Simulation summary

rev-vdW-DF2 run on NH3* → NH2* + H* on Ru(10-15) precovered with 8.9 NH/nm², 1.35 nm² cell (remark: this method missed its lab check on clean surfaces' barriers) finished: activation energy from the adsorbed reactant = 1.28 eV, transition-state energy relative to the separately adsorbed products = 1.59 eV, apparent activation energy relative to the gas-phase reactant = 0.40 eV, ΔE_TS relative to the clean surface (gas-phase reference for both) = 0.90 eV
rev-vdW-DF2 run on the reaction AlH3(N(CH3)3)* → AlH2(N(CH3)3)* + H* on Ir(111) precovered with 6.8 Cl per nm², 1.03 nm² cell (remark: this method missed its lab check on clean surfaces' barriers; an adsorbed state may be short-lived; it may split as it lands; the saddle has no imaginary mode on a rigid slab) finished: activation energy from the adsorbed reactant = 0.20 eV
optB88-vdW//rev-vdW-DF2 run on reaction MoH2Cp2* → MoH2(Cp)* + (Cp)* on Si-terminated tetragonal MoSi2(112) precovered with 3.0 (Cp) per nm², 1.65 nm² cell (remark: the same calculation in rev-vdW-DF2 missed its lab check on clean surfaces' barriers; the saddle has no imaginary mode on a rigid slab; the search may have missed a lower arrangement of the layer; a lower path may have been missed; DFT didn't follow the whole path) finished: activation energy from the adsorbed reactant = 1.89 eV, apparent activation energy relative to the gas-phase reactant = 0.72 eV
optB88-vdW//rev-vdW-DF2 run on the reaction Mo(C6H6)(CO)3* → Mo(CO)3* + C6H6* on Mo(110) precovered with 9.1 NH per nm², 1.75 nm² cell (remark: the same calculation in rev-vdW-DF2 missed its lab check on clean surfaces' barriers; the layer rearranges into a lower form than its reference; counts from the reactant's rearranged layer; the top may be too high, as its layer is in a higher form than the reactant's; only an estimate, as no saddle converged) finished: activation energy from the adsorbed reactant = 2.07 eV
optB88-vdW//rev-vdW-DF2 run on reaction Rh(acac)(cod)* → Rh(cyclo[CH2CH2CHCHCH2CHCHCH])(acac)* + H* on Rh(211), acac: acetylacetonate, cod: 1,5-cyclooctadiene (remark: the same calculation in rev-vdW-DF2 missed its lab check) finished: activation energy from the adsorbed reactant = 0.51 eV, apparent activation energy relative to the gas-phase reactant = -2.95 eV
optB88-vdW//rev-vdW-DF2 run on reaction Ni(iPr-dad)2* → Ni(iPr-dad)* + iPr-dad* on Al/Ni-terminated NiAl(110) precovered with 1.8 CH3CH(CH2)CH3 per nm², 1.64 nm² cell, iPr-dad: 1,4-diisopropyl-1,4-diazabutadiene (remark: the same calculation in rev-vdW-DF2 missed its lab check on clean surfaces' barriers; DFT didn't follow the whole path) finished: activation energy from the adsorbed reactant = 0.86 eV
rev-vdW-DF2 run on the reaction AlH(CH3)F* → Al(CH3)F* + H* on Al/Ru-terminated RuAl(110) (remark: this method missed its lab check; the top lies below the separated reactants or products) finished: activation energy from the adsorbed reactant = 0.09 eV, apparent activation energy relative to the gas-phase reactant = -2.69 eV
RPBE//rev-vdW-DF2 run on reaction Hf(MeCp)2* → Hf(MeCp)* + (MeCp)* on Hf/N-terminated HfN(100) (remark: only an estimate, as no saddle converged) finished: activation energy from the adsorbed reactant = 0.71 eV